Calculated properties

Crystal	Symmetry	Case	Method	Néel temperature TN from a fit to HSE06 energies of magnetic orderings [K]	expt.
TlFeTe2	Fdd2	transition: Néel	HSE06 fit to orders, Monte Carlo	766	-
T-CuLa2O4	I4/mmm	transition: Néel	HSE06 fit to orders, Monte Carlo	218	Néel temperature 325 K (K2NiF4 type)